First-principles data

| formula | symmetry | experiment | theory | remark | formation energy [eV per atom] |
|---|---|---|---|---|---|
| Ru2TiTa | P4/mmm | - | PW91 | doubtful: it includes the strain energy of another functional's geometry | -0.53 |
| In8AuSb | C222 | - | rSCAN | doubtful: it includes the strain energy of another functional's geometry | -0.08 |
| SnSi7 | Cm | - | rSCAN | doubtful: it includes the strain energy of another functional's geometry | 0.10 |
| HgLu2S4 | Fd-3m | - | DFT (PBEsol) | - | -1.56 |
| Mn2Cd3Te5 | R-3m | - | DFT (PBEsol) | not the ground state | -0.13 |
| Re4S5Se3 | P3m1 | - | PBE+D3(BJ) | - | -0.29 |
| SnZn3SSe2Te | Pmm2 | - | DFT (PBEsol) | - | -0.34 |
| GeF2 | P42/mnm | GeF2 (P212121): formation enthalpy -157.3 kcal/mol (single crystal, 298 K, fluorine bomb calorimetry) | rev-vdW-DF2 | - | -2.04 |
| In2CuNi3 | P-6m2 | - | AM05 | - | -0.03 |
| Al2V3Ti3C4 | P-3m1 | - | DFT (PBEsol) | - | -0.73 |
| Ge5SiN8 | I-4 | - | WC | doubtful: it includes the strain energy of another functional's geometry | -0.23 |
| ScLi3F2Cl4 | I4/mmm | - | PET-MAD-S 1.6 (machine-learned potential) | - | -2.58 |
| NiP2O6 | P-1 | - | DFT (PBEsol) | - | -1.79 |
| CdSnS2 | P4/mmm | - | DFT (PBEsol) | - | -0.48 |
| Zn2MgO3 | I-4m2 | - | r2SCAN+rVV10 | doubtful: it includes the strain energy of another functional's geometry | -2.10 |
| Ni3Pd | Fm-3m | - | PET-OMat-S (machine-learned potential) | - | 0.11 |